Simulation summary

Q: What does r2SCAN+D3(BJ)-ATM give for a neutral Mg-on-Ca antisite in CaMgCu [Pbcm] (24-atom cell)?
A: The density of states within about 0.4 eV of the Fermi energy is 0.461 states/eV per atom.

Q: What does WC give for a (001)-oriented AuAl surface [P4/nmm] (thickness t = 21.0 Å)?
A: The surface energy γ is 1.03 J m⁻².